junction between In0.125Al0.5625Ga0.3125N and Ga0.875In0.125N on GaN(10−10) by HSE06 with spin–orbit coupling -> band offset CBM(In0.125Ga0.875N) − CBM(In0.125Al0.5625Ga0.3125N) -0.481 eV, calculated bandgap of In0.125Al0.5625Ga0.3125N 3.71 eV, calculated bandgap of Ga0.875In0.125N 2.77 eV